DFT results

diamond cubic Si, Ag_Si, charge 0, spin 1/2, about Cs symmetry, nucleus: Si with 3 Si at 2.32 to 2.35 Å and 1 Ag at 2.48 Å, 3.97 Å from the atom with the most spin; DD-PBE0 on HSE06 geometries (remark: not the lowest state that a search found; not HSE06's ground state; may be spin-contaminated; sensitive to the k-mesh; rough, as it's sensitive to the k-mesh; the isotropic part lacks core polarization); isotropic ²⁹Si hyperfine coupling a 114 MHz; axial ²⁹Si hyperfine coupling b (A∥ = a + 2b) 33.0 MHz